compound & system & functional & remark & net Mo loading per cycle at T = 300 °C [atoms/nm²] & net Mo loading per cycle at T = 400 °C [atoms/nm²] \\
\hline
two-step thermal ALD of Mo on Mo(110) (first CpMo(CO)2(NO), then O3) & doses: 10 Pa for 2 s then 100 Pa for 10 s, with 5 s purges & a mean-field microkinetic model on rev-vdW-DF2 (worse than guessing on published processes) & this model missed its lab check; the model has no sink for the precursor's carbon, so any that stays limits growth; saturation is unsure, as dense layers rebuild the surface; by-products leave only because the model's crowding weakens their binding; self-limited growth, with solid MoO2 favoured & 0.78 & 1.9 \\